We ran DFT-r2SCAN on nickel disilicide (space group Fm3̄m) (fluorite phase, (111)[112̄] shear deformation with the remaining strain components free to relax) and found that its strain energy (at 21% shear strain) is 85.5 meV/atom, its strain energy (at 23.8% shear strain) is 113.8 meV/atom, its strain energy (at 24.5% shear strain) is 121.4 meV/atom, its strain energy (at 25.4% shear strain) is 130.1 meV/atom, its strain energy (at 26.2% shear strain) is 138.1 meV/atom and its strain energy (at 28% shear strain) is 152.8 meV/atom.

We ran DFT-r2SCAN on the carbon-titanium pair (CO–TiHf) in HZO (space group Pc) (polar orthorhombic phase, Hf and Zr in alternate (001) planes, charge -2, on the O site with 2 Hf at 2.12 to 2.24 Å and 2 Zr at 2.15 to 2.26 Å, atom: Zr with 6 O at 2.09 to 2.27 Å and 1 C at 2.16 Å, 2.2 Å from the defect) and found that its Bader charge of Zr (ground state) is 2.50 e and its change in the Bader charge of Zr (from the perfect crystal) is -0.17 e.

When a single Pb adatom on Pd(100) is calculated with transition-state theory on RPBE with PBEsol's prefactor (remark: the same calculation in r2SCAN+rVV10 missed its lab check on barriers; the slab's magnetism may be an artefact; the prefactor is assumed, and may be tenfold off), the rate per path of exchange with a surface atom (25 °C) is 0.00068 s⁻¹, the rate per path of exchange with a surface atom (100 °C) is 0.85 s⁻¹, the rate per path of exchange with a surface atom (250 °C) is 2900 s⁻¹ and the rate per path of exchange with a surface atom (400 °C) is 270000 s⁻¹.

When the reaction Fe* + NH3(g) → Fe(NH3)* at a top Fe atom (originally bonded to 5 Cl) on FeCl₂ surface with (101̄4) orientation (A = 1.50 nm² per surface cell) is calculated with rev-vdW-DF2//r2SCAN+rVV10 (remark: not checked against measurements; its electronic state is in doubt), the reaction energy of the ligand's uptake is -0.95 eV.

We ran DFT-r2SCAN on sulfur interstitial migration in rhodium silicide (space group Pnma) (via a kick-out step in which S replaces a lattice Si atom) (remark: not checked against measurements) and found that its migration barrier for diffusion in three dimensions (without zero-point energy) is 1.50 eV and its migration barrier for diffusion in three dimensions (with zero-point energy) is 1.46 eV.

We ran RPBE//rev-vdW-DF2 on the elementary step HCOOH* → HCO* + OH* over Rh(211) in the presence of 2.8 preadsorbed CH₂CHCH₂ species per nm² (lateral cell area: 1.07 nm²) (remark: the layer rearranges into a higher form than its reference, and a lower one may exist) and found that its energy of the transition state less that on the clean surface, both relative to the gas is 0.65 eV.

We ran rev-vdW-DF2 on the reaction Al(acac)(CH3)* → Al(acac)* + CH3* on Al/Cu-terminated η2-CuAl(001) (axes b < c < a) (acac: acetylacetonate) (remark: this method missed its lab check; the barrier may be too low, as DFT didn't follow the whole path; a much lower path may exist) and found that its activation barrier from the adsorbed reactant is 1.75 eV.

When the reaction ScCp2Cl* → Sc(cyclo[CCHCHCHCH])CpCl* + H* on Al/Sc-terminated Al3Sc(111) precovered with 2.5 (Cp) per nm² (lateral cell area: 2.03 nm²) is calculated with harmonic transition-state theory on optB88-vdW//rev-vdW-DF2 (remark: the same calculation in rev-vdW-DF2 missed its lab check on clean surfaces' barriers; an adsorbed state may be short-lived; the surface itself rearranges; may be too fast, as any rise to the separated fragments isn't counted), the log10 of the forward rate constant in s⁻¹ (200 °C) is 0.6, the log10 of the forward rate constant in s⁻¹ (300 °C) is 2.6 and the log10 of the forward rate constant in s⁻¹ (400 °C) is 3.9.

When the reaction Si-Si + HCl → Si-Cl + H-Si of one molecule with one Si-Si bond in non-crystalline SiOₓ of composition x = 1.75 (Si₄₀O₇₀ cell) (post-reaction, one 2.38 Å Si–Si bond taken as typical, attacked Si bonded to 3 O and 1 Si, leaving Si to 3 O and 1 Si angled at 107°, 108°, 118° from the bond) is calculated with r2SCAN+rVV10 (remark: the glass is a bond-switching model), the Bader charge of the attacked Si is 3.18 e, the Bader charge of the leaving Si is 3.14 e, the Bader charge of the molecule's Cl is -0.76 e and the Bader charge of the transferred H is -0.67 e.

When the CF₃CFCH₂OH + F⁺ + 2e⁻ channel in the electron ionization of gas-phase C₂F₅CH₂OH (parent molecule: 2,2,3,3,3-pentafluoro-1-propanol) is calculated with CCSD(T)//ωB97X-D3(BJ), the thermochemical threshold energy at 0 K is 22.40 eV.

When an O atom (bonded to 2 Ga and 1 Zn; 3.50 Å from the defect) at interstitial H (charge -1; as a hydroxyl; nearest metals Zn at 2.3 Å, Ga at 2.4 Å, Ga at 2.5 Å, Zn at 2.6 Å and Ga at 3.3 Å) in gallium zinc oxide (amorphous, 2 Ga per 1 Zn) is calculated with LAK on r2SCAN geometries (remark: such values missed their lab check; a learned potential made the glass; it may ionize in a larger cell; metals trap two of the electrons; the sign means little, as η is near 1), the quadrupole coupling C_Q of ¹⁷O is 5.59 MHz.

We ran DFT-r2SCAN on an O atom (bonded to 3 In and 1 Ga; 3.73 Å from the defect) at an O vacancy (charge +2; the missing O was bonded to 1 In and 2 Ga; nearest metals Ga at 2.1 Å, In at 2.2 Å, Ga at 2.6 Å, Ga at 2.8 Å and In at 3.6 Å) in indium gallium oxide (amorphous, 2 In per 1 Ga) (remark: such values missed their lab check; a learned potential made the glass; includes a lasting rearrangement of the glass) and found that its quadrupole coupling C_Q of ¹⁷O is 2.19 MHz and its field-gradient asymmetry η is 0.81.

We ran DFT-HSE06 on the zirconium-fluorine pair (Zr(Si)–Fᵢ) in α-quartz silica (space group P3₂21) (charge 0, spin 1/2, about C1 symmetry, nucleus: Si with 4 O at 1.61 to 1.63 Å, 3.53 Å from the atom with the most spin) and found that its net spin on the atom (in its Voronoi cell) is 0.000 electrons.

We ran DFT-r2SCAN on Ge on Zr's site next to N on O's site in monoclinic ZrO2 (space group P21/c) (charge +4, at a 3-fold site of O, C1 symmetry, local vibrational mode: the 2nd highest of 2, mainly a stretch of O-N) (remark: its lab check passed, but had no case like this) and found that its harmonic wavenumber is 1041 cm-1, its harmonic wavenumber (¹⁵N in place of ¹⁴N at the defect's N) is 1019 cm-1 and its harmonic wavenumber (¹⁸O in place of ¹⁶O at an O 1.35 Å from the defect's N) is 1024 cm-1.

When tin atoms randomly occupying aluminum lattice sites in aluminum (space group Fm3̄m) (c = 25.0/100 per lattice site) is calculated with r2SCAN on PBEsol geometries (remark: the lattice partly rebuilt itself on relaxing; a cell changed shape, which a film might not allow), the density of states at the Fermi level is 0.41 states/(eV atom).

When acac loss from adsorbed AlH(acac), giving AlH* + acac*, on Pt(111) (acac: acetylacetonate) is calculated with harmonic transition-state theory on RPBE//rev-vdW-DF2 (remark: DFT didn't follow the whole path), the log10 of the backward rate constant in s⁻¹ (300 °C, per site at unit coverages) is 13.0.